BiTiO3 (P4mm, #99) was studied in PBE+U, where its electronic DOS in a window of about ±0.2 eV centered on the Fermi energy equals 0.503 states/eV per atom. Within r²SCAN+rVV10, Hf2TiCrN4 (P2/m) (+3% biaxial strain in the (100) plane, other dimensions held) is found to have an electronic DOS in a window of about ±0.2 eV centered on the Fermi energy of 0.499 states/eV per atom, a spin polarization near the Fermi level of 21.29 % and a largest atomic spin magnetic moment of 2.661 μ_B. Within PBEsol, CaAgGe (P-62m, #189) ((0001) biaxial strain, ε = +1%) is found to have an electronic DOS in a window of about ±0.2 eV centered on the Fermi energy of 0.543 states/eV per atom, an energy difference ΔE with respect to the unstrained lattice of 1.276 meV per atom and an average of the two in-plane principal stresses (tension taken as positive) of 1.033 GPa. Within LDA, Ga3PAsSb (P3m1) (-0.75% biaxial strain in the (0001) plane) (remark: doubtful) is found to have an electronic DOS in a window of about ±0.2 eV centered on the Fermi energy of 0.027 states/eV per atom. RbInSe (Cmcm) (on the lattice of RbAuSe) was studied in PBE (remark: doubtful), where its electronic DOS in a window of about ±0.2 eV centered on the Fermi energy equals 0.312 states/eV per atom. Within LDA, RePtSb (F-43m, #216) is found to have an electronic DOS in a window of about ±0.2 eV centered on the Fermi energy of 1.770 states/eV per atom, an average band velocity magnitude at EF of 2.359 10⁵ m/s, a spin polarization near the Fermi level of -4.62 % and a largest atomic spin magnetic moment of 0.514 μ_B. CrMnP2S6 (C2, #5) was studied in rev-vdW-DF2 (remark: doubtful: the average over energy may be far from the value at the Fermi level itself, and can even change the other way), where its electronic DOS in a window of about ±0.2 eV centered on the Fermi energy equals 0.221 states/eV per atom and its spin polarization near the Fermi level equals -91.96 %. Within WC, CsCl-type LaAg (Pm-3m, #221) is found to have an electronic DOS in a window of about ±0.2 eV centered on the Fermi energy of 1.084 states/eV per atom and an average band velocity magnitude at EF of 4.458 10⁵ m/s. Within r²SCAN+rVV10, Au3Cd3AlAs (Pmm2, #25) is found to have an electronic DOS in a window of about ±0.2 eV centered on the Fermi energy of 0.270 states/eV per atom. Within rev-vdW-DF2, Pt4Pd (R-3m, #166) ((0001) biaxial strain, ε = -0.8%) is found to have an electronic DOS in a window of about ±0.2 eV centered on the Fermi energy of 1.831 states/eV per atom. Within LDA, rock-salt ZrN (Fm-3m, #225) is found to have an electronic DOS in a window of about ±0.2 eV centered on the Fermi energy of 0.327 states/eV per atom and an average band velocity magnitude at EF of 10.34 10⁵ m/s. PtCuAl4 (P4/mmm) (at 4 GPa) was studied in PBE, where its electronic DOS in a window of about ±0.2 eV centered on the Fermi energy equals 0.345 states/eV per atom. Within RPBE, TiNbCo4Al2 (Pmm2, #25) (uniaxially strained by +2% along [001]) is found to have an electronic DOS in a window of about ±0.2 eV centered on the Fermi energy of 0.969 states/eV per atom. Co2MnTi (Fm-3m, #225) (with the lattice vectors of Co2MnGa) was studied in LDA (VWN), where its electronic DOS in a window of about ±0.2 eV centered on the Fermi energy equals 0.533 states/eV per atom, its average band velocity magnitude at EF equals 2.659 10⁵ m/s, its spin polarization near the Fermi level equals 25.76 % and its largest atomic spin magnetic moment equals 2.828 μ_B. Within WC, LiAg (P3m1, #156) is found to have an electronic DOS in a window of about ±0.2 eV centered on the Fermi energy of 0.325 states/eV per atom and an average band velocity magnitude at EF of 9.797 10⁵ m/s. Ba2ZrRuO6 (Fm-3m, #225) was studied in PBEsol, where its electronic DOS in a window of about ±0.2 eV centered on the Fermi energy equals 0.259 states/eV per atom, its spin polarization near the Fermi level equals -88.35 % and its largest atomic spin magnetic moment equals 1.371 μ_B.